Computed values

Task: estimate the PET-OMat-S (machine-learned potential) result for monoclinic molybdenum diphosphide (C2/m) (+1.5% (001) biaxial strain).
Answer: lowest Γ-point phonon frequency excluding acoustic modes (imaginary reported as negative) 166.2 cm⁻¹

Q: What does HISS give for RbLiMg3O4 (Cm) (remark: doubtful)?
A: The direction-averaged hole mass mh (harmonic mean) is 1.912 m0.

Q: What does AM05 give for tetragonal HfAu4Zn3 (P4/mmm)?
A: The near-Fermi-level density of states (DOS, window half-width ≈ 0.2 eV) is 0.388 states/eV per atom.

Q: What does r2SCAN+rVV10 give for In4NAs2Bi (R3m)?
A: The near-Fermi-level density of states (DOS, window half-width ≈ 0.2 eV) is 0.143 states/eV per atom.

Task: estimate the PBEsol result for orthorhombic ZnHg2Te3 (I2_12_12_1).
Answer: calculated VBM–CBM gap 0.00 eV

Q: What does LC-ωPBE give for MoGaOCl4 (C2)?
A: The calculated VBM–CBM gap is 6.53 eV.

Q: What does r2SCAN give for rhombohedral Y4S (R-3m)?
A: The formation energy from the elements is -0.88 eV per atom.

Q: What does r2SCAN+D3(BJ) give for CrVO4-type indium phosphate (remark: doubtful: it relaxed to a cell whose proportions differ from the given one's by over 8%)?
A: The total (electronic + ionic) dielectric constant is 9.5.

Task: estimate the r2SCAN result for cubic ScPtCoIn (F-43m) (remark: without LO-TO splitting).
Answer: highest phonon wavenumber at q = 0 (without LO–TO splitting) 242 cm⁻¹

Q: What does MACE-MPA-0 (machine-learned potential) give for monoclinic Ca4Sn2SeS7 (Pm)?
A: The lowest Γ-point phonon frequency excluding acoustic modes (imaginary reported as negative) is 57.89 cm⁻¹.

Task: estimate the PBEsol result for tetragonal Mg2CdHgSe4 (I-4) (remark: without LO-TO splitting).
Answer: highest phonon wavenumber at q = 0 (without LO–TO splitting) 286 cm⁻¹

Q: What does PET-OMat-S (machine-learned potential) give for tetragonal Ta3Mo2Co (P4/mmm) (remark: without LO-TO splitting)?
A: The highest phonon wavenumber at q = 0 (without LO–TO splitting) is 232 cm⁻¹.